{"compound": "W/Ti3SiN4/W sandwich with bcc (110) leads and ~10 Å of melt-quenched Ti3SiN4", "system": "lowest-energy of 3 small samples, layers listed bottom to top, close-packed rows parallel", "method": "r2SCAN meta-GGA", "remark": "a learned potential made the glass", "mean Bader charge of the interlayer's Ti atoms [e]": 1.72, "mean Bader charge of the interlayer's N atoms [e]": -1.79, "mean Bader charge of the interlayer's Si atoms [e]": 1.22}
{"compound": "fcc-Ir(111)/melt-quenched-TiN/fcc-Ir(111) stack with a barrier of about 15 Å", "system": "lowest-E of 3 small samples, bottom → top, close-packed rows ∥, leads aligned", "method": "r2SCAN meta-GGA", "remark": "a learned potential made the glass", "mean Bader charge of the interlayer's Ti atoms [e]": 1.79, "mean Bader charge of the interlayer's N atoms [e]": -1.64}